Simulation summary

formula & space group & system & functional & Cd-P bond length (most elongated bond of this type) under a shear strain of 17.5% [Å] & Cd-P bond length (most elongated bond of this type) under a shear strain of 21% [Å] & Cd-P bond length (most elongated bond of this type) under a shear strain of 24.5% [Å] & Cd-P bond length (most elongated bond of this type) under a shear strain of 28% [Å] & Cd-P bond length (most elongated bond of this type) under a shear strain of 31.5% [Å] & Cd-P bond length (most elongated bond of this type) under a shear strain of 35% [Å] \\
\hline
indium phosphide & #216 & ordered alloy formed by replacing 1 out of every 8 In atoms with Cd, neutral In$_7$CdP$_8$ supercell, space group F$\bar{4}$3m, (111)[11$\bar{2}$] shear, all other stress components relaxed & r²SCAN & 2.564 & 2.574 & 2.585 & 2.597 & 2.610 & 2.625 \\